DFT results

1. (010)-oriented orthorhombic magnesium diselenite surface (Pbcn), outermost layer Mg, subsurface 3 O, 2 Se, 2 O, 2 O, 2 Se, 3 O, Mg and Mg: r2SCAN meta-GGA out-of-plane displacement of outer magnesium atoms (positive away from the slab centre) -0.28 angstrom
2. La5YP6 (C2/m), (10-1) surface, ending in La5YP6 over La5YP6: r2SCAN+rVV10 out-of-plane displacement of outer phosphorus atoms (positive away from the slab centre) -0.04 angstrom, out-of-plane displacement of outer lanthanum atoms (positive away from the slab centre) -0.05 angstrom, out-of-plane displacement of outer yttrium atoms (positive away from the slab centre) -0.23 angstrom
3. (0001)-oriented trigonal Al₂SrSi₂ surface (P3̄m1), outermost layer Al, subsurface Si: r2SCAN meta-GGA out-of-plane displacement of outer aluminum atoms (positive away from the slab centre) -0.19 angstrom
4. two-layer pseudowollastonite (calcium metasilicate), (111̄)-oriented surface, outermost layer O, subsurface SiO, O and Ca: r2SCAN meta-GGA out-of-plane displacement of outer oxygen atoms (positive away from the slab centre) -0.20 angstrom
5. (100)-oriented tetragonal Pt₂HfCa surface (P4/mmm), outermost layer a half-occupied layer of Pt, subsurface CaHf: r2SCAN meta-GGA out-of-plane displacement of outer platinum atoms (positive away from the slab centre) -0.28 angstrom
6. (100)-oriented tetragonal AlInCu₂S₄ surface (I4̄2m), outermost layer 2 S, subsurface Cu₂InAl: r2SCAN meta-GGA out-of-plane displacement of outer sulfur atoms (positive away from the slab centre) -0.10 angstrom
7. (110)-oriented monoclinic Au₄AgMg surface (C2/m), outermost layer a half-occupied layer of Ag, subsurface Au: r2SCAN meta-GGA out-of-plane displacement of outer silver atoms (positive away from the slab centre) -0.18 angstrom
8. (202̄1)-oriented hexagonal PdMnSi surface (P6̄2m), outermost layer a half-occupied layer of Pd, subsurface MnSi, pattern: 1 of 2 that end so: r2SCAN meta-GGA out-of-plane displacement of outer palladium atoms (positive away from the slab centre) -0.22 angstrom
9. (101̄4)-oriented rhombohedral SnGeTe₂ surface (R3̄m), outermost layer SnGeTe₂, subsurface SnGeTe₂: r2SCAN+rVV10 out-of-plane displacement of outer tellurium atoms (positive away from the slab centre) 0.03 angstrom, out-of-plane displacement of outer germanium atoms (positive away from the slab centre) -0.19 angstrom, out-of-plane displacement of outer tin atoms (positive away from the slab centre) -0.08 angstrom
10. (010)-oriented triclinic CuGeF₆ surface (P1̄), outermost layer F, subsurface 2 F: r2SCAN meta-GGA out-of-plane displacement of outer fluorine atoms (positive away from the slab centre) -0.01 angstrom
11. (0001)-oriented rhombohedral Al₈C₃N₄ surface (R3̄m), outermost layer Al, subsurface C: r2SCAN meta-GGA out-of-plane displacement of outer aluminum atoms (positive away from the slab centre) -0.07 angstrom
12. (0001)-oriented rhombohedral SrZrB₂O₆ surface (R3̄), outermost layer a half-occupied layer of Sr, subsurface BO₃: r2SCAN meta-GGA out-of-plane displacement of outer strontium atoms (positive away from the slab centre) -0.71 angstrom